{"compound": "Mo3Ir2Cu3", "space_group": "Amm2", "method": "GGA-PBEsol", "N(E) within ~0.2 eV of E_F [states/eV per atom]": 1.008, "shear modulus (VRH average) [GPa]": 54.62, "E_VRH [GPa]": 152.6, "ν_VRH": 0.397, "speed of sound (longitudinal, polycrystalline) [km/s]": 4.956, "transverse elastic wave velocity in the polycrystal [km/s]": 2.050}
{"compound": "Mg5Ag3", "space_group": "Cmmm", "method": "r2SCAN+SOC", "N(E) within ~0.2 eV of E_F [states/eV per atom]": 0.266}
{"compound": "Zr2InB2", "space_group": "Cmmm", "method": "r2SCAN meta-GGA", "N(E) within ~0.2 eV of E_F [states/eV per atom]": 0.323, "unscreened plasma energy averaged over polarisation directions [eV]": 4.222, "⟨ρλ⟩ (orientational average) [10⁻¹⁶ Ω m²]": 16.75}
{"compound": "Ru3Ni", "space_group": "Pmm2", "method": "OFR2", "N(E) within ~0.2 eV of E_F [states/eV per atom]": 1.016, "mean carrier speed at the Fermi energy [10⁵ m/s]": 3.517}
{"compound": "Ti3ZnCo2", "space_group": "P4/mmm", "method": "MVS", "N(E) within ~0.2 eV of E_F [states/eV per atom]": 0.933}
{"compound": "Nb4N5", "space_group": "I4/m", "system": "+1.5% uniaxial strain along [100], other dimensions held", "method": "GGA-PBEsol", "N(E) within ~0.2 eV of E_F [states/eV per atom]": 0.220, "strain energy E_s [meV atom⁻¹]": 4.318, "uniaxial normal stress (compression negative) [GPa]": 8.037}
{"compound": "Al3Ge", "space_group": "Fm-3m", "method": "WC", "remark": "doubtful: the k-mesh, or the interpolation on it, may be too coarse", "N(E) within ~0.2 eV of E_F [states/eV per atom]": 0.375, "mean carrier speed at the Fermi energy [10⁵ m/s]": 12.62}
{"compound": "Pt3B", "space_group": "P6322", "method": "vdW-DF-cx", "N(E) within ~0.2 eV of E_F [states/eV per atom]": 0.368}
{"compound": "Sc4C2SbTe", "space_group": "P-6m2", "method": "GGA-PBEsol", "N(E) within ~0.2 eV of E_F [states/eV per atom]": 0.319, "shear modulus (VRH average) [GPa]": 65.64, "E_VRH [GPa]": 163.6, "elastic tensor component C11 [GPa]": 192.5, "elastic tensor component C12 [GPa]": 61.88, "elastic tensor component C13 [GPa]": 66.53}
{"compound": "HfRhPdSn", "space_group": "F-43m", "system": "on the lattice of HfRhNiSn", "method": "DFT-LDA", "N(E) within ~0.2 eV of E_F [states/eV per atom]": 0.553, "mean carrier speed at the Fermi energy [10⁵ m/s]": 4.002}
{"compound": "In2AlNSb2", "space_group": "P3m1", "system": "at 2 GPa", "method": "r2SCAN-L", "N(E) within ~0.2 eV of E_F [states/eV per atom]": 0.174}
{"compound": "GeCu", "space_group": "P6_3/mmc", "method": "M06-SX", "N(E) within ~0.2 eV of E_F [states/eV per atom]": 0.256}
{"compound": "HgHfPd", "space_group": "P4/nmm", "method": "HSE06 hybrid DFT", "N(E) within ~0.2 eV of E_F [states/eV per atom]": 0.442}
{"compound": "Zr2S2SeTe", "space_group": "P3m1", "method": "HSE06+D3(BJ)", "N(E) within ~0.2 eV of E_F [states/eV per atom]": 0.183, "shear modulus (VRH average) [GPa]": 28.07, "E_VRH [GPa]": 68.25, "elastic tensor component C11 [GPa]": 108.0, "elastic tensor component C12 [GPa]": 17.01, "elastic tensor component C13 [GPa]": 16.24}
{"compound": "HfTa2Nb2", "space_group": "C2/m", "method": "mBEEF", "N(E) within ~0.2 eV of E_F [states/eV per atom]": 1.418}
{"compound": "Hf2NbN3", "space_group": "Immm", "method": "HSE03+SOC", "N(E) within ~0.2 eV of E_F [states/eV per atom]": 0.263}
{"compound": "SnSi4C3Ge2", "space_group": "Cm", "method": "HSE06 hybrid DFT", "N(E) within ~0.2 eV of E_F [states/eV per atom]": 0.034}
{"compound": "Zr2Fe2Al", "space_group": "Immm", "method": "WC", "N(E) within ~0.2 eV of E_F [states/eV per atom]": 0.751}
{"compound": "MgRh2Si", "space_group": "Fm-3m", "method": "vdW-DF-C09", "N(E) within ~0.2 eV of E_F [states/eV per atom]": 0.366, "mean carrier speed at the Fermi energy [10⁵ m/s]": 4.266}
{"compound": "InAlSe2Te", "space_group": "Cm", "method": "r2SCAN+D3(BJ)", "N(E) within ~0.2 eV of E_F [states/eV per atom]": 0.044}
{"compound": "ordered W0.5Mo0.5Pt", "space_group": "Pmm2", "method": "r2SCAN meta-GGA", "N(E) within ~0.2 eV of E_F [states/eV per atom]": 0.632, "mean carrier speed at the Fermi energy [10⁵ m/s]": 4.054, "unscreened plasma energy averaged over polarisation directions [eV]": 5.091, "⟨ρλ⟩ (orientational average) [10⁻¹⁶ Ω m²]": 10.68}
{"compound": "Mg6GaSn", "space_group": "Amm2", "method": "HSE06 hybrid DFT", "remark": "doubtful: the k-mesh, or the interpolation on it, may be too coarse", "N(E) within ~0.2 eV of E_F [states/eV per atom]": 0.385}
{"compound": "FeNi2Te4", "space_group": "C2/m", "system": "+3% biaxial strain in the (001) plane", "method": "HSE06 hybrid DFT", "N(E) within ~0.2 eV of E_F [states/eV per atom]": 0.354, "strain energy E_s [meV atom⁻¹]": 15.16, "average in-plane stress (tensile positive) [GPa]": 3.815}
{"compound": "RuPd5", "space_group": "P-62m", "method": "TM", "N(E) within ~0.2 eV of E_F [states/eV per atom]": 1.932}
{"compound": "V2Rh3", "space_group": "Immm", "system": "at 16 GPa", "method": "AM05", "N(E) within ~0.2 eV of E_F [states/eV per atom]": 1.019}
{"compound": "VNi", "space_group": "P21/m", "system": "-0.8% uniaxial strain along [010]", "method": "HSE06 hybrid DFT", "N(E) within ~0.2 eV of E_F [states/eV per atom]": 0.780, "mean carrier speed at the Fermi energy [10⁵ m/s]": 3.777, "strain energy E_s [meV atom⁻¹]": 0.725, "uniaxial normal stress (compression negative) [GPa]": -2.526}
{"compound": "Ti2Zn2Sn", "space_group": "Cmmm", "system": "on the lattice of Sc2Zn2Sn", "method": "HSE03", "N(E) within ~0.2 eV of E_F [states/eV per atom]": 0.646}
{"compound": "BaRh2Ge2", "space_group": "I4/mmm", "method": "r2SCAN meta-GGA", "N(E) within ~0.2 eV of E_F [states/eV per atom]": 0.250}
{"compound": "Hf3TiCN3", "space_group": "Amm2", "method": "DFT-LDA", "N(E) within ~0.2 eV of E_F [states/eV per atom]": 0.308}
{"compound": "Zr4AgCu", "space_group": "P4/mmm", "method": "GGA-PBEsol", "N(E) within ~0.2 eV of E_F [states/eV per atom]": 0.681, "shear modulus (VRH average) [GPa]": 43.54, "E_VRH [GPa]": 116.0, "elastic tensor component C11 [GPa]": 176.7, "elastic tensor component C12 [GPa]": 61.92, "elastic tensor component C13 [GPa]": 104.6}
{"compound": "Zr2InAl", "space_group": "P4/mmm", "system": "+1% biaxial strain in the (100) plane", "method": "TASK", "N(E) within ~0.2 eV of E_F [states/eV per atom]": 0.587, "mean carrier speed at the Fermi energy [10⁵ m/s]": 4.556}
{"compound": "W5Cu", "space_group": "P4/mmm", "system": "on the lattice of Nb5Cu", "method": "r2SCAN meta-GGA", "N(E) within ~0.2 eV of E_F [states/eV per atom]": 0.576, "unscreened plasma energy averaged over polarisation directions [eV]": 3.592, "in-plane Drude plasma frequency [eV]": 3.459, "Drude plasma energy ħω_p along the c axis [eV]": 3.845, "⟨ρλ⟩ (orientational average) [10⁻¹⁶ Ω m²]": 15.97, "in-plane ρ_0 × λ (⊥ c) [10⁻¹⁶ Ω m²]": 17.66}